We ran DFT (r2SCAN) on tetragonal B4Si4Ge4AsP3 (P-4) and found that its me* is 0.30 m0.

When a rhombohedral Zr6Fe7(10-11) slab (R-3m) (12.7 Å thick layer) is calculated with DFT (PBEsol), the specific surface energy is 2.42 J/m^2.

When the (100) surface of SrO2 (Immm) (10.5 Å film) is calculated with DFT (PBEsol), the EA is 1.62 eV.

When rhombohedral YBiC3N6 (R3c) is calculated with DFT (r2SCAN), the theoretical energy band gap is 3.33 eV.

We ran BEEF-vdW on a monoclinic SrZnSn2(010) slab (P21/m) (9.0 Å thick layer) (remark: doubtful: it includes the strain energy of another functional's geometry) and found that its specific surface energy is 0.48 J/m^2.

We ran hybrid DFT (HSE06) on a monoclinic RbK4F5(110) slab (C2/m) (10.8 Å thick layer) and found that its theoretical energy band gap is 5.89 eV.

When a monoclinic Be2HgZnS4(010) slab (Cm) (3.7 Å thick layer) is calculated with DFT (PBEsol), the EA is 3.52 eV.

When the (010) surface of FeSbSe (P21/c) (12.1 Å film) is calculated with DFT (PBEsol), the EA is 4.59 eV.

We ran TM on a 2D form of monoclinic CoTeI (C2/m) (3-layer stack) and found that its EA is 4.29 eV.

When a (110)-cut slab of PdNi2Zn3 (~8 Å thick, outermost Ni replaced by Pt) is calculated with DFT (r2SCAN) (remark: doubtful), the electronic DOS in a window of about ±0.2 eV centered on the Fermi energy is 0.475 states/eV per atom.

When Rh_Ir in tetragonal Ir2CuZn5 (I4/mmm) (1 out of 8) is calculated with DFT (r2SCAN), the energy of substitution is -0.57 eV.

When a neutral W-on-Ge antisite in W3MoGe2Si6 (C2/m) (36-atom cell) is calculated with PBEsol+DMFT, the largest screened d-shell local moment in the paramagnetic phase is 0.046 μ_B and the max. d-shell μ_inst is 1.670 μ_B.

We ran DFT (PBEsol) on MgYAu2Zn2 (P-3m1) and found that its theoretical energy band gap is 0.00 eV.

When a (100) film of Rb2NaMnF6 (about 12 Å thick, with Cl for the outermost F) is calculated with hybrid DFT (HSE06), the EA is 4.39 eV.

When P_S (2-fold site) in monoclinic PdGeS2Se (C2/m) (1 out of 12) is calculated with DFT (PBEsol) (remark: doubtful: it includes the strain energy of another functional's geometry), the energy of substitution is 1.58 eV.

We ran DFT (PBEsol) on tetragonal CdSn4Te5 (I4) and found that its theoretical energy band gap is 0.00 eV.

We ran vdW-DF-C09 on a monoclinic KGeF2Cl(010) slab (P21/m) (5.9 Å thick layer) and found that its EA is 1.98 eV.

We ran DFT (PBEsol) on a tetragonal Au4Cu(001) slab (I4/mmm) (9.7 Å thick layer) and found that its specific surface energy is 1.17 J/m^2. Experimentally, Cu0.2Au0.8 (alloy) has a mean surface energy of 1.14 J/m² (1123 K).

When Sr2Pt3AuSi4 (P-4m2) is calculated with N12, the electronic DOS in a window of about ±0.4 eV centered on the Fermi energy is 0.420 states/eV per atom.

We ran hybrid DFT (HSE06) on a hexagonal La3FeGa3Ge2(10-10) slab (P-62m) (18.5 Å thick layer) and found that its electronic DOS in a window of about ±0.2 eV centered on the Fermi energy is 0.184 states/eV per atom.

When cubic Ba4CaTa3O12 (Im-3m) is calculated with hybrid DFT (HSE06), the Hill-averaged Poisson ratio is 0.279.

When trigonal SrRh2O6 (P-31m) is calculated with MACE-MPA-0 (machine-learned potential), the bulk modulus B0 is 81 GPa.

We ran DFT (r2SCAN) on neutral N_i in tetragonal BaLaTi2O6 (P4/mmm) (30-atom cell, chemical potentials of the pure elements) and found that its defect formation energy is 2.84 eV.

We ran LDA+U on a neutral F vacancy (next to 2 Ni) in a sheet of NiBi2F8 (33-atom cell) and found that its theoretical largest gap near EF is 1.988 eV and its theoretical E_LUMO − E_HOMO is 0.249 eV.